Computed values

Q: What does r²SCAN give for Cd2Hg3Zn3Te8 (P3m1, no. 156)?
A: The E_form is -0.40 eV per atom.

Task: estimate the PET-OMAD-S (machine-learned potential) result for KLiZnTe2 (I-4m2, no. 119).
Answer: E_form -0.83 eV per atom

Task: estimate the LDA result for Bi2O2S (P-3m1, no. 164) (remark: doubtful: it includes the strain energy of another functional's geometry).
Answer: E_form -1.17 eV per atom

Task: estimate the r²SCAN+rVV10 result for PtAl4Ge (P4/mmm, no. 123).
Answer: E_form -0.50 eV per atom

Measurements on CaSiO3 (wollastonite, P-1) find a formation enthalpy of -1567.3 kJ/mol (298 K).
Q: What does HSE give for cubic CaSiO3 perovskite?
A: The E_form is -2.91 eV per atom.

Q: What does LDA give for In2AlBi3 (Cm, no. 8)?
A: The E_form is 0.07 eV per atom.

Q: What does GGA-PBEsol give for LaScOs (P4/nmm, no. 129)?
A: The E_form is -0.21 eV per atom.

Task: estimate the LDA result for AgCuSi (P-6m2) (remark: doubtful: it includes the strain energy of another functional's geometry).
Answer: E_form 0.16 eV per atom

Task: estimate the TM result for Au2InGaSe2Te2 (C2, no. 5) (remark: doubtful: it includes the strain energy of another functional's geometry).
Answer: E_form -0.13 eV per atom

Q: What does r²SCAN-L give for CaAs2O6 (P-31m, no. 162)?
A: The E_form is -1.85 eV per atom.

Q: What does r²SCAN give for GaAlAsN (P3m1, no. 156)?
A: The E_form is -0.37 eV per atom.

Q: What does HSE give for BaBiSe3 (C2/m, no. 12)?
A: The E_form is -1.08 eV per atom.